With DFT (PBEsol), we obtain for anatase TiO2 with 1 Mg_Ti + 1 Mg_i per 8 f.u. (most stable of the configurations tested, unstressed P1 structure, axes as in ideal anatase with a ≤ b, single-domain constant-strain values at 0 K) (remark: the same calculation in r2SCAN+rVV10 missed its lab check; the cell is polar, so this may be a frozen ferroelectric's response) an effective dielectric constant along the a axis over a ±1 MV/cm field range of 47.0, a P_ind at 1 MV/cm along the less polarizable of +a and −a of 4.02 μC/cm², a Wst (1 MV/cm, E ∥ a, stiffer sense) of 2.00 J/cm³, a polarization change ΔP along a under 1 MV/cm applied in the dielectrically softer sense of 4.13 μC/cm² and an energy storage density at 1 MV/cm along the a axis, in the softer sense of 2.06 J/cm³.